monoclinic V5Se4S4 (space group C2/m) was studied in r²SCAN with spin–orbit coupling, where its orbital moments (spins along b, S) equals 0.002 μB and its orbital moments (spins along [0.51 0 1], S) equals 0.000 μB. Within r²SCAN with spin–orbit coupling, rhombohedral Mg2InCr3S8 (space group R-3m) is found to have an orbital moments (spins along c, Cr) of -0.018 μB and an orbital moments (spins along a, Cr) of -0.017 μB.